Computed values

Ti2NbAl3 in Cmmm, (100) surface, 9.9 Å film
functional: PET-OMat-S (machine-learned potential)
specific surface energy: 1.6 J m⁻²